First-principles data

compound	space group	system	theory	remark	ionization potential [eV]
orthorhombic La3InTe6 (lanthanum indium telluride)	Cmc2_1	(111) face, outermost layer La, subsurface Te, from the bulk band edges	HSE06	-	5.31
orthorhombic MgB4 (magnesium boride)	Pnma	(101) face, outermost layer B, subsurface Mg, from the bulk band edges	r2SCAN	-	2.55
Y2CuO4	Cmce	(100) surface, ending in half a plane of CuO2 over Y, from the bulk band edges	r2SCAN	-	6.11
monoclinic HfSe2S	P2_1/m	(10-1) face, outermost layer S, subsurface 2 Se, from the bulk band edges	HSE06	-	5.70
trigonal Rb2HfF6 (rubidium hafnium fluoride)	P-3m1	(01-11) face, outermost layer 2 F, subsurface F, from the bulk band edges	HSE06	-	10.47
trigonal Ba3Hf2TiO9 (barium hafnium titanium oxide)	P-3m1	(10-10) face, outermost layer half a plane of O, subsurface BaTiO, from the bulk band edges	HSE06	-	6.80
tetragonal MnInAlTe4 (manganese indium aluminum telluride)	I-4	(100) face, outermost layer half a plane of Te, subsurface MnInAl, from the bulk band edges	HSE06	-	6.37
tetragonal GaCu2BSe4	I-4	(110) face, outermost layer CuBSe2, subsurface Se, from the bulk band edges	HSE06	-	5.72
orthorhombic BaSi2	-	(100) face, outermost layer Ba, subsurface Si, from the bulk band edges	HSE06	-	3.04
orthorhombic MgZnSe2 (magnesium zinc selenide)	Pmn2_1	(010) face, outermost layer ZnSe, subsurface ZnSe, from the bulk band edges	r2SCAN+rVV10	-	6.39
trigonal Ba3ZnTa2O9 (barium zinc tantalum oxide)	P-3m1	(0001) face, outermost layer half a plane of Zn, subsurface Ba, from the bulk band edges	HSE06	-	5.28
triclinic C20H28CoNa2O26	P-1	(110) face, outermost layer HO3, subsurface CH5O, from the bulk band edges	r2SCAN+U+rVV10	-	6.17
BaZrN2	P4/nmm	(101) surface, ending in Ba over N, from the bulk band edges	r2SCAN	-	2.66
calcite (CaCO3)	-	(0001) face, outermost layer half a plane of Ca, subsurface CO3, from the bulk band edges	r2SCAN	-	5.83
LaSiP3	P21/c	(001) surface, ending in P over Si, from the bulk band edges	HSE06	-	5.26
Sb2O5	C2/c	(100) surface, ending in O over Sb, from the bulk band edges	HSE06	-	8.94
double perovskite RuGdSr2O6	-	(010) face, outermost layer O, subsurface O and Sr, from the bulk band edges	HSE06	-	6.42
CdI2-type VCl2	P-3m1	(0001) surface, ending in Cl over V, from the bulk band edges	HSE06	-	6.53
orthorhombic Ca2BN2H	Pnma	(001) face, outermost layer Ca, subsurface N, from the bulk band edges	HSE06	-	5.56
hexagonal Zr2N2S	P6_3/mmc	(10-12) face, outermost layer Zr, subsurface N, from the bulk band edges	HSE06	-	3.75
rhombohedral ZnMn3O7 (zinc manganese oxide)	R-3	(0001) face, outermost layer Zn, subsurface 7 O, from the bulk band edges	HSE06	-	8.46
Li2CuO2	C2/m	(100) surface, ending in Li over O, from the bulk band edges	HSE06	-	5.31
monoclinic Sm2OS2	P2_1/c	(001) face, outermost layer S, subsurface S and O, from the bulk band edges	HSE06	4f levels left out	6.66
triclinic MgV4O10 (magnesium vanadium oxide)	P-1	(001) face, outermost layer O, subsurface V, from the bulk band edges	HSE06	-	9.08
half-Heusler CoTiAs	F-43m	(100) face, outermost layer half a plane of Co, subsurface TiAs, from the bulk band edges	HSE06	-	4.41
Sr2Ir(OH)8	P21/c	(100) surface, ending in H (out of OH) over O, H, O (out of OH) and Sr, from the bulk band edges	HSE06	-	5.49
Sr2NbO3N	Cmcm	(001) surface, ending in half a plane of ON over Sr2NbO2, from the bulk band edges	r2SCAN	-	4.93
orthorhombic Ba(OH)2·H2O	Pmc2_1	(010) face, outermost layer OH, subsurface 2 H, from the bulk band edges	r2SCAN+rVV10	-	5.81
V2S3	P21/m	(10-1) surface, ending in S over S and V, from the bulk band edges	r2SCAN	-	5.30
rhombohedral Ba3Mn2IrO9 (barium manganese iridium oxide)	R-3m	(10-14) face, outermost layer half a plane of O, subsurface Mn2O2, from the bulk band edges	HSE06	-	6.51
rhombohedral Bi3ScS6 (bismuth scandium sulfide)	R-3	(11-20) face, outermost layer Bi, subsurface S, from the bulk band edges	r2SCAN+rVV10	-	5.60
tetragonal BeSnSb2 (beryllium tin antimonide)	I-42d	(110) face, outermost layer Sb, subsurface BeSn, from the bulk band edges	HSE06	-	4.79